DFT results

ZnTe (F4̄3m, no. 216), interstitial hydrogen at the 30° Shockley partial with an zinc core, Burgers vector 1/6⟨112⟩, line along ⟨110⟩, glide plane (111), core structure: glide set, unreconstructed, one defect per 17.3 Å of line; dielectric-dependent r2SCAN hybrid on r2SCAN geometries (remark: the same calculation in r2SCAN missed its lab check in Si; includes the potential of a charged line, which depends on the cell); defect–dislocation interaction energy at E_F = E_g/2 above the VBM, attraction counted as positive, charge -1 at the core and +1 in bulk: 2.17 eV
a-In–Ga–Zn–O with cation ratio In:Ga:Zn = 3:2:1, O atom (bonded to 3 In; 3.19 Å from the defect) at an O vacancy (charge +2; the missing O was bonded to 1 In and 2 Ga; nearest metals Ga at 1.9 Å, Ga at 2.1 Å, In at 2.1 Å, In at 3.3 Å and Ga at 3.5 Å); LAK on r2SCAN geometries (remark: such values missed their lab check; a learned potential made the glass; includes a lasting rearrangement of the glass); ¹⁷O QCC (C_Q): 4.48 MHz
Nb_4 cluster adsorbed on Mo(110), lowest flat-lying form; r2SCAN+rVV10; shortest Nb-Nb bond length in the cluster: 2.74 Å; minimum distance to surface Mo atoms: 2.53 Å; Σq_Bader over the cluster atoms: 0.79 e; net spin magnetisation of the cluster by Hirshfeld partitioning: 0.0 Bohr magnetons; adhesion energy relative to the free cluster frozen in its supported geometry (positive = bound): 17.57 eV
Si-O bond scission in Si(OSiH₃)(CH₃)₂-OSiH₃ (low-k SiCOH cluster model) by aqueous HF₂⁻ in the presence of NH₄⁺, 3 further explicit waters, etchant at 1 mol/L, its parts already together, associative path; ωB97M-V/SMD//B3LYP-D4 (remark: this method missed its lab check); electronic energy ΔE of the prereaction complex referenced to the free reactants: -33.5 kJ/mol; ΔE_el(separated reactants → TS1, Si–F formation + H transfer): 12.9 kJ/mol; electronic energy of the adduct intermediate relative to the separated reactants: -3.4 kJ/mol; electronic energy change from the separated reactants to the second transition state, in which the Si–O bond is cleaved and 2 H transfers take place: 19.0 kJ/mol; ΔE_el(separated reactants → product complex): -36.1 kJ/mol
cuprite Cu₂O, Ir_Cu; r2SCAN meta-GGA (remark: the spin is unsure); unpaired-spin count for q = +2: 2; unpaired-spin count for q = 0: 2; unpaired-spin count for q = -1: 1; m_loc(Ir), q = +2, PAW-sphere projection: 0.93 Bohr magnetons; m_loc(Ir), q = 0, PAW-sphere projection: 0.91 Bohr magnetons; m_loc(Ir), q = -1, PAW-sphere projection: 0.32 Bohr magnetons
bare Ru(0001), surface Ru atom (bonded to 9 Ru, and to O of the adsorbate; level with the adsorbate-free surface's top heavy atom) beside intact adsorbed BuPO3H2, coverage 0.63 per nm²; r2SCAN ΔSCF on r2SCAN+rVV10 geometries (remark: its lab check passed, but had no case like this); Ru 3d5/2 binding energy (referenced to the Fermi level, calibrated to one measured line): 279.86 eV; Ru 3d5/2 BE shift from the substrate signal: -0.14 eV; Ru 3d5/2 core-level shift excluding final-state screening, relative to the same line of the substrate: -0.06 eV; final-state contribution to the Ru 3d5/2 core-level shift relative to the substrate peak: -0.08 eV
reaction Rh(cod)(Cp)* → Rh(cyclo[CH2CH2CHCHCH2CHCHCH])(Cp)* + H* on Rh(111) precovered with 7.6 CO per nm², 1.57 nm² cell, cod: 1,5-cyclooctadiene; rev-vdW-DF2 (remark: this method missed its lab check on clean surfaces' barriers; the barrier may be too high, as the path starts above the reactants' lowest state; any barrier to entering the layer is left out); apparent activation energy relative to the gas-phase reactant: -1.38 eV
F on O's site in a stack of amorphous Al2O3 between Ru(0001) electrodes, 4.3 Å from the electrode's outer plane at interface 1, in the amorphous Al2O3, at a site bonded to 3 Al, 10.5×10¹³ per cm²; LAK (remark: one site in one model; another charge is nearly as low); Bader electrons gained by the electrode from the defect: 0.52; Q_Bader(F): -0.93 e